Relaxed structures from a DFT study of Ge on As's site at the B core of the 90° Shockley partial in BAs (F-43m)

They can include metastable forms and reference structures, such as a clean host or a free molecule. Learned potentials proposed many of the starting structures, and made any amorphous part.

The defect in the dipole's cell (As287B288Ge, charge -1), relaxed in r2SCAN:
576
Lattice="16.5858 -16.6472 0.0114 18.557 16.6472 -0.0169 0 0 13.5337" pbc="T T T"
As 17.331 -14.205 0.023
B 19.243 -13.495 0.023
As 13.288 -11.441 0.016
As 19.155 -11.424 0.016
B 15.241 -10.737 0.018
B 21.072 -10.703 0.011
As 9.283 -8.681 0.017
As 15.204 -8.655 0.013
As 21.041 -8.65 0.008
B 17.163 -7.966 0.013
As 17.179 -5.889 0.012
As 22.987 -5.917 0.003
B 24.933 -5.26 0.019
B 7.26 -5.167 0.005
B 13.263 -5.175 0.008
B 19.144 -5.202 0.009
As 24.965 -3.209 0.029
As 13.343 -3.088 0.009
As 19.224 -3.128 0.009
B 3.211 -2.435 0.02
B 15.357 -2.416 0.011
B 21.197 -2.449 0.001
As 15.573 -0.341 0.023
B 0.988 0.354 0.033
B 17.558 0.351 0.005
As 17.791 2.424 0.009
As 29.999 2.377 0.016
As 6.492 2.487 0.005
As 12.061 2.552 0.023
B 25.824 3.015 0.035
B 19.781 3.118 0.006
B 31.94 3.128 0.01
B 13.998 3.177 0.009
As 25.849 5.134 0.016
As 14.075 5.226 0.009
As 19.888 5.194 0.006
B 27.842 5.845 0.007
B 16.018 5.903 0.005
B 21.871 5.876 0.008
As 10.251 7.976 -0.007
As 16.052 7.963 0.006
As 21.906 7.963 0.005
B 12.19 8.637 0.014
B 17.992 8.659 0.002
B 23.875 8.656 0.009
As 12.182 10.676 0.031
As 17.977 10.73 0.001
As 23.861 10.754 0
B 14.104 11.374 -0.004
B 19.914 11.431 0
As 19.837 13.508 0.003
B 15.941 14.178 -0.007
B 26.906 -2.582 0.108
As 2.99 -0.341 0.063
B 6.74 0.396 0.075
B 11.603 0.568 0.295
As 27.212 -0.588 0.409
B 9.949 0.56 0.987
As 29.491 -0.555 1.545
As 9.326 2.538 1.524
B 10.281 -5.123 1.647
As 10.301 -3.006 1.585
B 7.363 5.967 1.642
As 14.411 -14.214 1.71
B 16.337 -13.501 1.713
As 16.239 -11.428 1.708
As 22.041 -11.398 1.693
B 12.259 -10.782 1.707
B 18.175 -10.73 1.706
As 12.237 -8.67 1.699
As 18.138 -8.659 1.703
As 23.932 -8.65 1.678
B 8.293 -7.962 1.708
B 14.213 -7.968 1.706
B 20.08 -7.962 1.7
B 25.875 -8.004 1.695
As 25.873 -5.976 1.705
As 14.229 -5.874 1.706
As 20.096 -5.898 1.7
As 8.289 -5.836 1.693
B 16.213 -5.194 1.705
B 22.046 -5.219 1.696
As 22.112 -3.152 1.697
As 4.245 -3.102 1.716
As 16.295 -3.114 1.708
B 29.701 -2.581 1.696
B 24.064 -2.491 1.714
B 6.207 -2.37 1.73
B 12.385 -2.355 1.682
B 18.286 -2.427 1.701
As 18.481 -0.353 1.692
As 24.237 -0.408 1.682
B 20.483 0.342 1.668
B 33.232 0.347 1.685
B 14.693 0.364 1.725
As 14.897 2.44 1.702
As 20.743 2.411 1.69
As 3.643 2.453 1.706
B 28.874 2.982 1.705
B 16.86 3.126 1.701
B 22.779 3.077 1.692
B 5.519 3.194 1.687
B 11.176 3.304 1.684
As 28.83 5.119 1.696
As 16.963 5.197 1.698
As 22.858 5.168 1.696
As 11.203 5.307 1.692
B 24.86 5.835 1.716
B 13.14 5.935 1.698
B 18.925 5.891 1.697
As 13.158 7.971 1.705
As 18.965 7.967 1.696
As 24.878 7.956 1.702
B 15.088 8.656 1.697
B 20.924 8.663 1.695
As 15.073 10.711 1.697
As 20.911 10.747 1.694
B 16.993 11.418 1.692
B 22.866 11.456 1.694
As 16.918 13.485 1.687
B 18.827 14.197 1.691
As 18.618 16.29 1.697
B 27.804 -5.32 1.754
As 27.799 -3.292 1.798
As 12.727 -0.284 1.767
B 3.965 0.373 1.768
As 26.739 2.314 1.775
As 6.036 -0.269 1.866
B 26.194 0.284 1.937
As 9.844 -0.239 3.027
B 8.349 3.276 3.248
B 9.405 -2.302 3.29
As 32.28 -0.385 3.343
B 23.304 0.305 3.345
B 30.238 0.31 3.317
As 8.33 5.297 3.313
As 17.335 -14.205 3.404
B 19.245 -13.492 3.406
As 13.284 -11.449 3.397
As 19.154 -11.426 3.398
B 15.239 -10.743 3.397
B 21.073 -10.72 3.391
As 9.28 -8.68 3.398
As 15.204 -8.661 3.395
As 21.038 -8.665 3.39
B 11.251 -7.952 3.386
B 17.163 -7.969 3.394
B 22.97 -7.981 3.376
As 17.181 -5.893 3.393
As 22.973 -5.942 3.386
As 11.256 -5.832 3.369
B 24.914 -5.316 3.391
B 13.252 -5.16 3.398
B 19.143 -5.203 3.391
B 7.312 -5.11 3.398
As 24.929 -3.298 3.397
As 30.639 -3.209 3.408
As 13.308 -3.063 3.407
As 19.224 -3.131 3.389
As 7.295 -2.973 3.392
B 3.199 -2.437 3.4
B 15.34 -2.408 3.404
B 21.187 -2.445 3.386
As 21.35 -0.37 3.371
As 2.973 -0.343 3.415
As 15.553 -0.334 3.439
B 0.996 0.355 3.391
B 11.788 0.394 3.442
B 17.564 0.353 3.409
As 17.796 2.425 3.392
As 23.714 2.364 3.414
As 29.969 2.383 3.377
As 12.024 2.48 3.372
As 6.469 2.555 3.394
B 13.973 3.141 3.391
B 19.789 3.116 3.385
B 31.929 3.117 3.378
As 25.844 5.129 3.434
As 14.062 5.207 3.389
As 19.893 5.195 3.386
B 27.841 5.839 3.396
B 16.01 5.89 3.389
B 21.878 5.879 3.387
B 10.249 5.968 3.376
As 10.251 7.992 3.387
As 16.046 7.954 3.387
As 21.915 7.972 3.385
B 12.193 8.637 3.401
B 17.988 8.654 3.387
B 23.891 8.674 3.39
As 12.188 10.669 3.421
As 17.973 10.726 3.384
As 23.888 10.786 3.384
B 14.101 11.383 3.396
B 19.908 11.426 3.384
As 19.829 13.501 3.38
B 15.936 14.179 3.376
B 26.826 -2.594 3.506
B 25.814 3.009 3.477
B 6.923 0.56 3.694
As 26.516 -0.591 3.809
B 8.568 0.554 4.404
As 24.225 -0.564 4.93
As 9.187 2.519 4.927
As 10.288 -3.005 5.044
B 33.222 0.345 5.047
B 7.371 5.954 5.03
As 14.396 -14.218 5.089
B 16.329 -13.507 5.094
As 16.234 -11.433 5.091
As 22.038 -11.39 5.09
B 12.283 -10.749 5.088
B 18.171 -10.735 5.09
As 12.253 -8.653 5.079
As 18.134 -8.665 5.087
As 23.936 -8.653 5.065
B 8.29 -7.966 5.091
B 14.222 -7.96 5.085
B 20.074 -7.972 5.082
B 25.873 -7.987 5.087
As 25.873 -5.957 5.096
As 14.237 -5.873 5.083
As 20.086 -5.912 5.083
As 8.289 -5.842 5.089
B 27.808 -5.305 5.124
B 16.219 -5.194 5.084
B 22.031 -5.241 5.077
B 10.275 -5.125 5.067
As 22.082 -3.192 5.078
As 4.226 -3.121 5.086
As 16.306 -3.117 5.085
B 24.022 -2.577 5.074
B 29.66 -2.506 5.087
B 6.166 -2.374 5.08
B 18.294 -2.426 5.082
B 12.337 -2.349 5.12
As 18.493 -0.351 5.091
As 29.481 -0.412 5.056
B 20.473 0.348 5.071
B 3.846 0.369 5.121
B 14.577 0.371 5.145
As 14.883 2.439 5.091
As 20.73 2.418 5.083
As 3.639 2.458 5.089
B 16.857 3.121 5.082
B 22.748 3.099 5.084
B 28.956 3.086 5.095
B 5.523 3.214 5.091
B 11.126 3.175 5.059
As 11.174 5.234 5.063
As 16.961 5.196 5.081
As 22.848 5.182 5.084
As 28.88 5.173 5.082
B 13.119 5.9 5.081
B 18.926 5.887 5.079
B 24.846 5.858 5.101
As 13.146 7.949 5.088
As 18.964 7.963 5.078
As 24.873 7.966 5.087
B 15.083 8.638 5.079
B 20.922 8.656 5.078
As 15.073 10.692 5.078
As 20.907 10.739 5.075
B 16.992 11.415 5.075
B 22.858 11.443 5.076
As 16.922 13.488 5.069
B 18.834 14.198 5.071
As 18.631 16.29 5.061
As 27.797 -3.274 5.159
As 5.801 -0.29 5.174
As 12.495 -0.26 5.241
As 26.988 2.348 5.165
B 27.53 0.307 5.325
As 8.674 -0.269 6.411
B 9.134 -2.333 6.671
As 21.428 -0.378 6.729
As 32.357 -0.377 6.749
B 23.481 0.306 6.701
B 30.414 0.305 6.717
As 23.753 2.373 6.745
B 8.346 3.257 6.66
As 8.322 5.282 6.716
As 17.331 -14.205 6.789
B 19.243 -13.495 6.79
As 13.288 -11.441 6.783
As 19.155 -11.424 6.782
B 15.241 -10.737 6.784
B 21.071 -10.703 6.777
As 9.283 -8.681 6.783
As 15.204 -8.655 6.78
As 21.041 -8.65 6.775
B 11.256 -7.962 6.768
B 17.163 -7.965 6.779
B 22.978 -7.964 6.76
As 11.269 -5.853 6.753
As 17.18 -5.889 6.779
As 22.987 -5.917 6.77
B 24.933 -5.26 6.786
B 7.26 -5.166 6.782
B 13.264 -5.175 6.774
B 19.144 -5.202 6.775
As 24.965 -3.209 6.797
As 30.642 -3.225 6.763
As 7.181 -3.072 6.776
As 13.344 -3.088 6.775
As 19.224 -3.128 6.776
B 3.21 -2.435 6.793
B 15.357 -2.416 6.774
B 21.197 -2.449 6.767
As 2.99 -0.341 6.833
As 15.573 -0.341 6.79
B 0.989 0.353 6.798
B 6.74 0.394 6.848
B 17.558 0.351 6.771
As 17.791 2.424 6.776
As 30 2.377 6.783
As 6.492 2.486 6.772
As 12.061 2.552 6.791
B 25.824 3.015 6.801
B 19.781 3.119 6.773
B 31.941 3.128 6.777
B 13.998 3.177 6.776
As 25.849 5.134 6.783
As 14.075 5.227 6.776
As 19.888 5.194 6.773
B 27.842 5.845 6.769
B 10.249 5.946 6.752
B 16.018 5.903 6.772
B 21.871 5.876 6.776
As 10.251 7.976 6.76
As 16.052 7.963 6.773
As 21.906 7.963 6.774
B 12.19 8.637 6.781
B 17.992 8.659 6.77
B 23.876 8.657 6.778
As 12.182 10.676 6.798
As 17.977 10.73 6.768
As 23.861 10.754 6.773
B 14.104 11.374 6.763
B 19.914 11.432 6.769
As 19.836 13.508 6.765
B 15.941 14.178 6.76
B 26.906 -2.582 6.875
B 11.603 0.57 7.065
As 27.212 -0.587 7.176
B 9.951 0.563 7.764
As 29.491 -0.555 8.313
As 9.326 2.537 8.293
As 23.932 -8.65 8.445
B 10.277 -5.121 8.416
As 10.304 -3 8.368
B 12.384 -2.358 8.444
As 24.237 -0.407 8.449
B 20.483 0.342 8.434
B 7.363 5.967 8.409
As 14.411 -14.214 8.477
B 16.337 -13.5 8.48
As 16.239 -11.428 8.475
As 22.041 -11.398 8.459
B 12.258 -10.781 8.474
B 18.175 -10.73 8.473
As 12.237 -8.669 8.466
As 18.138 -8.659 8.469
B 8.295 -7.962 8.47
B 14.213 -7.968 8.473
B 20.08 -7.962 8.467
B 25.875 -8.004 8.462
As 25.873 -5.975 8.472
As 14.229 -5.873 8.473
As 20.096 -5.898 8.467
As 8.286 -5.84 8.474
B 27.804 -5.32 8.521
B 16.213 -5.194 8.472
B 22.045 -5.219 8.463
As 22.112 -3.152 8.464
As 4.253 -3.097 8.479
As 16.294 -3.114 8.475
B 29.701 -2.581 8.463
B 24.064 -2.491 8.481
B 6.198 -2.368 8.496
B 18.284 -2.427 8.467
As 18.48 -0.353 8.458
As 12.728 -0.285 8.535
B 33.233 0.347 8.451
B 3.968 0.377 8.534
B 14.693 0.364 8.492
As 26.739 2.314 8.542
As 14.898 2.44 8.47
As 20.742 2.411 8.457
As 3.641 2.454 8.473
B 28.874 2.984 8.471
B 16.86 3.126 8.468
B 22.779 3.076 8.459
B 5.518 3.195 8.454
B 11.176 3.305 8.451
As 28.829 5.121 8.462
As 16.963 5.197 8.465
As 22.858 5.168 8.464
As 11.203 5.308 8.459
B 24.859 5.836 8.483
B 13.141 5.935 8.465
B 18.925 5.891 8.464
As 13.158 7.971 8.472
As 18.965 7.968 8.463
As 24.879 7.957 8.47
B 15.089 8.657 8.464
B 20.923 8.663 8.463
As 15.073 10.711 8.464
As 20.915 10.748 8.462
B 16.994 11.418 8.46
B 22.868 11.46 8.467
As 16.921 13.486 8.454
B 18.831 14.198 8.458
As 18.62 16.29 8.465
As 27.799 -3.292 8.565
As 6.029 -0.278 8.633
B 26.194 0.284 8.703
As 9.852 -0.246 9.798
B 8.348 3.276 10.015
B 22.97 -7.981 10.143
As 11.254 -5.831 10.135
B 9.382 -2.296 10.054
As 21.35 -0.37 10.138
As 32.281 -0.384 10.11
B 23.303 0.306 10.112
B 30.238 0.311 10.084
As 29.968 2.385 10.144
As 12.026 2.48 10.139
B 31.929 3.118 10.145
As 8.33 5.297 10.079
B 10.249 5.969 10.143
As 19.835 13.503 10.147
B 15.939 14.18 10.143
As 17.336 -14.204 10.171
B 19.244 -13.489 10.173
As 13.283 -11.448 10.164
As 19.153 -11.425 10.165
B 15.239 -10.743 10.164
B 21.073 -10.72 10.158
As 9.279 -8.68 10.165
As 15.204 -8.66 10.162
As 21.039 -8.665 10.157
B 11.25 -7.951 10.153
B 17.163 -7.969 10.161
As 17.18 -5.893 10.16
As 22.973 -5.942 10.153
B 24.914 -5.316 10.158
B 13.251 -5.159 10.165
B 19.142 -5.203 10.158
B 7.314 -5.108 10.166
As 24.929 -3.298 10.164
As 30.641 -3.209 10.174
As 13.307 -3.063 10.173
As 19.222 -3.131 10.156
Ge 7.302 -2.968 10.159
B 3.205 -2.436 10.168
B 15.338 -2.409 10.171
B 21.186 -2.445 10.153
As 2.977 -0.341 10.183
As 15.552 -0.335 10.206
B 0.999 0.356 10.158
B 11.788 0.398 10.208
B 17.563 0.352 10.176
As 17.796 2.424 10.159
As 23.714 2.364 10.181
As 6.468 2.552 10.16
B 25.814 3.009 10.243
B 13.974 3.143 10.158
B 19.788 3.115 10.152
As 25.843 5.13 10.201
As 14.063 5.208 10.156
As 19.892 5.194 10.153
B 27.841 5.84 10.162
B 16.011 5.891 10.155
B 21.876 5.878 10.154
As 10.251 7.992 10.154
As 16.047 7.955 10.154
As 21.914 7.969 10.152
B 12.194 8.638 10.168
B 17.989 8.655 10.154
B 23.885 8.675 10.157
As 12.189 10.67 10.188
As 17.975 10.727 10.151
As 23.901 10.785 10.151
B 14.102 11.383 10.162
B 19.91 11.427 10.151
B 26.826 -2.593 10.273
B 6.919 0.558 10.458
As 26.516 -0.591 10.576
B 8.567 0.553 11.162
As 24.225 -0.564 11.696
As 9.187 2.518 11.692
As 12.252 -8.653 11.846
As 23.936 -8.653 11.832
B 20.074 -7.972 11.849
As 14.237 -5.872 11.85
As 20.086 -5.912 11.85
As 8.286 -5.848 11.843
B 22.031 -5.241 11.844
B 10.27 -5.122 11.832
As 22.081 -3.192 11.844
As 10.288 -2.999 11.794
B 24.022 -2.577 11.84
B 6.162 -2.369 11.842
B 18.292 -2.426 11.85
As 29.481 -0.412 11.823
B 20.473 0.347 11.839
B 33.223 0.346 11.814
As 20.73 2.418 11.85
B 16.856 3.121 11.849
B 11.125 3.176 11.825
As 11.175 5.234 11.829
As 16.962 5.196 11.848
B 13.119 5.9 11.848
B 18.925 5.887 11.846
B 7.371 5.955 11.796
As 18.965 7.963 11.844
B 15.084 8.638 11.846
B 20.922 8.657 11.844
As 15.074 10.693 11.845
As 20.911 10.74 11.84
B 16.993 11.416 11.842
B 22.861 11.446 11.837
As 16.925 13.489 11.837
B 18.838 14.198 11.838
As 18.633 16.291 11.827
As 14.396 -14.217 11.856
B 16.329 -13.507 11.861
As 16.234 -11.433 11.858
As 22.038 -11.39 11.858
B 12.283 -10.748 11.855
B 18.171 -10.735 11.857
As 18.134 -8.665 11.854
B 8.293 -7.967 11.864
B 14.222 -7.959 11.852
B 25.873 -7.987 11.854
As 25.873 -5.957 11.863
B 27.808 -5.305 11.89
B 16.219 -5.194 11.852
As 27.798 -3.274 11.926
As 4.235 -3.116 11.856
As 16.304 -3.117 11.853
B 29.661 -2.506 11.854
B 12.335 -2.352 11.891
As 18.492 -0.352 11.858
As 5.797 -0.293 11.942
B 3.848 0.375 11.889
B 14.576 0.371 11.912
As 26.987 2.348 11.931
As 14.883 2.439 11.858
As 3.638 2.461 11.856
B 22.748 3.098 11.851
B 28.956 3.087 11.863
B 5.522 3.215 11.857
As 22.847 5.181 11.851
As 28.88 5.175 11.85
B 24.846 5.859 11.868
As 13.147 7.949 11.855
As 24.873 7.967 11.852
As 12.497 -0.262 12.006
B 27.53 0.307 12.091
As 8.672 -0.27 13.167
B 9.132 -2.333 13.425
B 8.347 3.257 13.426
B 11.256 -7.962 13.536
B 22.978 -7.964 13.527
As 11.268 -5.853 13.514
As 30.642 -3.225 13.529
As 7.18 -3.073 13.53
As 21.428 -0.379 13.496
As 32.357 -0.377 13.516
B 23.481 0.306 13.468
B 30.414 0.305 13.484
As 23.753 2.373 13.512
As 8.322 5.282 13.483
B 10.249 5.946 13.518
